Calculated properties

According to DFT (r2SCAN), V2Mo3Cr2 (C2/m) has a mean Bader charge (V) of 0.59 e, a mean Bader charge (Mo) of -0.34 e and a mean Bader charge (Cr) of -0.09 e.
According to DFT (r2SCAN), Zr3Ru4Sb (R-3m) has a mean Bader charge (Zr) of 1.59 e, a mean Bader charge (Ru) of -1.18 e and a mean Bader charge (Sb) of -0.06 e.
According to DFT (r2SCAN), Sr2RhAg2 (C2/m) has a mean Bader charge (Sr) of 1.31 e, a mean Bader charge (Rh) of -1.08 e and a mean Bader charge (Ag) of -0.77 e.
According to DFT (r2SCAN), Ba2Sr5Ca6 (Pbam) has a mean Bader charge (Ba) of 0.79 e, a mean Bader charge (Sr) of 0.46 e and a mean Bader charge (Ca) of -0.64 e.
At the DFT (r2SCAN) level, Y2Pd3AuAl4 (P-4m2) shows a mean Bader charge (Y) of 1.77 e, a mean Bader charge (Pd) of -2.52 e, a mean Bader charge (Au) of -2.05 e and a mean Bader charge (Al) of 1.52 e.
At the DFT (r2SCAN) level, NbAl2 (Cmcm) shows a mean Bader charge (Nb) of -0.24 e and a mean Bader charge (Al) of 0.12 e.
At the r2SCAN+rVV10 level, AgAsSe (Pnma) shows a mean Bader charge (Ag) of 0.29 e, a mean Bader charge (As) of 0.19 e and a mean Bader charge (Se) of -0.47 e.
According to r2SCAN+rVV10, Rb2HfS4 (Pbca) has a mean Bader charge (Rb) of 0.82 e, a mean Bader charge (Hf) of 2.21 e and a mean Bader charge (S) of -0.97 e.
At the DFT (r2SCAN) level, SrPt2CuSi2 (P-3m1) shows a mean Bader charge (Sr) of 1.44 e, a mean Bader charge (Pt) of -1.74 e, a mean Bader charge (Cu) of 0.31 e and a mean Bader charge (Si) of 0.87 e.
According to DFT (r2SCAN), rhodium monoxide (RhO) (P42/mmc) has a mean Bader charge (Rh) of 0.94 e and a mean Bader charge (O) of -0.94 e.
At the DFT (r2SCAN) level, Ba3ScZr2O9 (P-3m1) shows a mean Bader charge (Ba) of 1.58 e, a mean Bader charge (Sc) of 2.10 e, a mean Bader charge (Zr) of 2.63 e and a mean Bader charge (O) of -1.35 e.
At the DFT (r2SCAN) level, Al2GeO4F2 (Pnma) shows a mean Bader charge (Al) of 2.62 e, a mean Bader charge (Ge) of 2.54 e, a mean Bader charge (O) of -1.49 e and a mean Bader charge (F) of -0.91 e.